Calculated properties

Ni(NO3)2 (Pa-3), temperature: 300 | r2SCAN+U (remark: without scattering by spins) | phonon thermal conductivity κ_ph in the direction where it is highest, from the Boltzmann equation with r2SCAN+U at 300 K 2.08 W/m·K | average lattice thermal conductivity of the isotopically pure crystal at 300 K (BTE, r2SCAN+U) 2.08 W/m·K | lattice thermal conductivity along the a axis at 300 K from the Boltzmann transport equation with r2SCAN+U 2.08 W/m·K | lattice thermal conductivity along the b axis at 300 K (BTE, r2SCAN+U) 2.08 W/m·K | r²SCAN+U Boltzmann transport lattice thermal conductivity κ_lat along [001] at 300 K 2.08 W/m·K
monoclinic K4In3AlP4 (Pm) | r2SCAN meta-GGA | density 3.19 g/cm³ | energy above the lowest-energy combination of other phases 36 meV atom⁻¹ | cohesive energy 2.86 eV atom⁻¹
Cs2SnSb2 (Ibam) | r2SCAN+rVV10 | density 4.49 g/cm³ | energy above the lowest-energy combination of other phases -3 meV atom⁻¹ | cohesive energy 2.65 eV atom⁻¹
monoclinic BaB2C8 (Cc) | HSE06 hybrid DFT | net magnetic moment μ 0.00 μ_B/atom
rhombohedral NaCuMo2N4 (R-3m) | r2SCAN+rVV10 | K_0 196 GPa
chalcopyrite BeSiAs2, temperature: 300 | r2SCAN+rVV10 | highest principal lattice thermal conductivity (LTC) at 300 K from an r2SCAN phonon BTE calculation 129.42 W/m·K | mean κ_lat at 300 K with no phonon–isotope scattering (r2SCAN phonon BTE) 128.73 W/m·K | four-phonon scattering fraction for heat-carrying modes at 300 K from the Boltzmann transport equation with r2SCAN 14.0 % | κ-weighted median phonon MFP (r2SCAN, BTE, 300 K) 399.3 nm | lattice contribution to the thermal conductivity along a at 300 K (Boltzmann transport, r2SCAN functional) 126.58 W/m·K | r2SCAN lattice thermal conductivity κ_L in the b direction at 300 K from the phonon Boltzmann equation 126.58 W/m·K
monoclinic Ag2PtO3 (Cm) | r2SCANh | heat of formation -0.35 eV atom⁻¹
trigonal Li18ZnNi3Mn4(CO3)8F18 (P3) | HSE06 hybrid DFT | calculated band-gap energy 2.08 eV
rhombohedral Hf7Te2S (R-3m) | r2SCAN meta-GGA | atomic volume 22.1 Å^3/atom
monoclinic AgScV2Te4 (P2/m) | r2SCAN meta-GGA | density 6.41 g/cm³ | energy above the lowest-energy combination of other phases 34 meV atom⁻¹ | cohesive energy 3.92 eV atom⁻¹
delafossite LaCuO2, temperature: 300 | Boltzmann equation in r2SCAN | Tr(κ_L)/3 at 300 K from DFT (r2SCAN) and the Boltzmann transport equation 15.15 W/m·K | worst-direction phonon thermal conductivity k_ph at 300 K (Boltzmann transport, r2SCAN) 12.47 W/m·K | max/min LTC anisotropy at 300 K (DFT-r2SCAN + BTE) 1.65 | average frequency-normalised phonon linewidth at 300 K (Boltzmann transport, r2SCAN) 2.58 % | relative coherence contribution to the lattice thermal conductivity at 300 K (BTE, r2SCAN) 0.98 %
orthorhombic Mg2Ga (Pnnm) | r2SCAN meta-GGA | density 3.28 g/cm³ | energy above the lowest-energy combination of other phases 83 meV atom⁻¹ | cohesive energy 2.16 eV atom⁻¹ | electronic DOS g(E_F) 0.29 per eV per atom [experiment: Mg2Ga (P-62c): density = 3.25 g/cm³ (single crystal, X-ray density)]